DFT results

## Ca2MnTiO5 (space group No. 46)
r²SCAN+U results
lead of the lowest order, collinear or not, over parallel spins: 28 meV per magnetic atom

## double perovskite Ba2CoReO6
r²SCAN+U results
lead of the lowest order, collinear or not, over parallel spins: 0.0 meV per magnetic atom

## Ca2Ru2O7 (space group Fd-3m)
DFT (r2SCAN) results
lead of the lowest order, collinear or not, over parallel spins: 134 meV per magnetic atom

## La2FeCrO6 (space group No. 14)
r²SCAN+U results
lead of the lowest order, collinear or not, over parallel spins: 24 meV per magnetic atom